skutterudite Ru4CeSb12 by HSE06+D3 → net magnetic moment 0.02 μB per atom
GdRu2 intermetallic (space group P6_3/mmc) by optB88-vdW → net magnetic moment 2.28 μB per atom [experiment: saturation moment per atom = 2.12 μB (C14)]